{"compound": "Cs2AgBiIBr5", "space_group": "I4mm", "system": "at 6 GPa", "method": "SCAN", "hole mass (harmonic mean over directions) [m_e]": 0.235}
{"compound": "ordered W0.5Mo0.5Te2", "space_group": "Pmmn, no. 59", "method": "r2SCAN+rVV10", "remark": "doubtful", "hole mass (harmonic mean over directions) [m_e]": 1.301}
{"compound": "Zn2MgSe3", "space_group": "Imm2, no. 44", "method": "PBE", "hole mass (harmonic mean over directions) [m_e]": 0.319}
{"compound": "ordered Hf0.75Ti0.25O2", "space_group": "P-43m, no. 215", "method": "revPBE", "remark": "doubtful", "hole mass (harmonic mean over directions) [m_e]": 2.621}
{"compound": "Sn2ZrN4", "space_group": "Pm, no. 6", "method": "PBEsol", "remark": "doubtful", "hole mass (harmonic mean over directions) [m_e]": 1.670}
{"compound": "Zr2LaNaO6", "space_group": "I-42m, no. 121", "system": "+3% biaxial strain in the (001) plane", "method": "PBE", "hole mass (harmonic mean over directions) [m_e]": 1.401, "energy relative to the unstrained cell [meV/atom]": 18.99, "mean in-plane stress, positive in tension [GPa]": 7.287}
{"compound": "SnCdMg3SiO8", "space_group": "R3m, no. 160", "method": "vdW-DF2", "remark": "doubtful", "hole mass (harmonic mean over directions) [m_e]": 1.545}
{"compound": "ordered Ge0.125Si0.875C", "space_group": "P3m1, no. 156", "method": "PBE", "hole mass (harmonic mean over directions) [m_e]": 0.638}
{"compound": "Nb2Al2Pb3BaO12", "space_group": "I4mm, no. 107", "method": "RPBE", "remark": "doubtful", "hole mass (harmonic mean over directions) [m_e]": 0.932}
{"compound": "HfSi2O6", "space_group": "C222, no. 21", "system": "at 4 GPa", "method": "PBEsol", "remark": "doubtful", "hole mass (harmonic mean over directions) [m_e]": 1.880}
{"compound": "ordered GaTe0.25Se0.75", "space_group": "P3m1, no. 156", "system": "-1.5% uniaxial strain along [1-100]", "method": "PBE+D3(BJ)", "hole mass (harmonic mean over directions) [m_e]": 0.207, "energy relative to the unstrained cell [meV/atom]": 1.536, "uniaxial stress, positive in tension [GPa]": -1.199}
{"compound": "PbSnSi2O8", "space_group": "Pmmm, no. 47", "method": "PBE", "hole mass (harmonic mean over directions) [m_e]": 1.496}
{"compound": "ordered W0.25Mo0.75Se2", "space_group": "Pmm2, no. 25", "system": "+0.75% biaxial strain in the (010) plane", "method": "r2SCAN+rVV10", "hole mass (harmonic mean over directions) [m_e]": 0.866}
{"compound": "InScLa2O6", "space_group": "P21/c, no. 14", "system": "+2.4% biaxial strain in the (001) plane", "method": "vdW-DF-C09", "hole mass (harmonic mean over directions) [m_e]": 1.323}
{"compound": "aluminum oxide", "space_group": "R3m, no. 160", "system": "+2.4% uniaxial strain along [0001]", "method": "GLLB-SC", "hole mass (harmonic mean over directions) [m_e]": 0.919}
{"compound": "Sc4In3N7", "space_group": "C2/m", "method": "r2SCAN", "hole mass (harmonic mean over directions) [m_e]": 0.498}
{"compound": "Zn2GeSiN4", "space_group": "Pc, no. 7", "method": "PBEsol", "hole mass (harmonic mean over directions) [m_e]": 1.066}
{"compound": "Mo4S7Se", "space_group": "P3m1", "system": "-1% biaxial strain in the (0001) plane", "method": "optB88-vdW", "hole mass (harmonic mean over directions) [m_e]": 1.046}
{"compound": "ZnLiCsF4", "space_group": "P4/mmm, no. 123", "system": "at 8 GPa", "method": "mBJ", "hole mass (harmonic mean over directions) [m_e]": 1.671}
{"compound": "spinel cadmium aluminate", "system": "+0.8% uniaxial strain along [001]", "method": "GLLB-SC", "remark": "doubtful", "hole mass (harmonic mean over directions) [m_e]": 0.898}
{"compound": "ZnPb2Se3", "space_group": "P3m1, no. 156", "method": "GLLB-SC", "hole mass (harmonic mean over directions) [m_e]": 0.602}
{"compound": "YF3", "space_group": "Pnma", "method": "PBE", "remark": "doubtful", "hole mass (harmonic mean over directions) [m_e]": 6.031}
{"compound": "SnNaP", "space_group": "P63mc, no. 186", "system": "+3% biaxial strain in the (10-10) plane", "method": "PBE", "remark": "doubtful", "hole mass (harmonic mean over directions) [m_e]": 0.482}
{"compound": "2H-gallium(III) phosphide", "system": "+0.75% biaxial strain in the (0001) plane", "experiment": "unstrained GaP (F-43m): hole mass = 0.6 m_e (weighted average)", "method": "LDA", "hole mass (harmonic mean over directions) [m_e]": 0.246, "energy relative to the unstrained cell [meV/atom]": 1.394, "mean in-plane stress, positive in tension [GPa]": 1.541}
{"compound": "NbScBa2O6", "space_group": "P4/mmm, no. 123", "method": "PBE", "remark": "doubtful", "hole mass (harmonic mean over directions) [m_e]": 1.657}
{"compound": "AlGaIn2O6", "space_group": "R3, no. 146", "system": "+1.6% biaxial strain in the (0001) plane, other dimensions held", "method": "PBE", "remark": "doubtful", "hole mass (harmonic mean over directions) [m_e]": 2.103}
{"compound": "hexagonal lanthana", "space_group": "P-3m1, no. 164", "system": "+1.5% biaxial strain in the (0001) plane", "method": "r2SCAN", "hole mass (harmonic mean over directions) [m_e]": 1.744}
{"compound": "ordered In0.5Ga0.5N", "space_group": "Cm, no. 8", "system": "+1.5% uniaxial strain along [010], other dimensions held", "method": "PBE", "hole mass (harmonic mean over directions) [m_e]": 0.133, "energy relative to the unstrained cell [meV/atom]": 2.157, "uniaxial stress, positive in tension [GPa]": 3.491}
{"compound": "InGaBN3", "space_group": "P3m1", "method": "PBEsol", "hole mass (harmonic mean over directions) [m_e]": 0.405}
{"compound": "GaInSc2O6", "space_group": "R3, no. 146", "system": "+1% biaxial strain in the (0001) plane", "method": "PBEsol", "remark": "doubtful", "hole mass (harmonic mean over directions) [m_e]": 2.326}
{"compound": "Al3B5N8", "space_group": "Imm2, no. 44", "system": "at 3 GPa", "method": "vdW-DF-C09", "remark": "doubtful", "hole mass (harmonic mean over directions) [m_e]": 1.183}
{"compound": "Sr2ZrO4", "space_group": "Pbam", "method": "PBE", "hole mass (harmonic mean over directions) [m_e]": 1.408}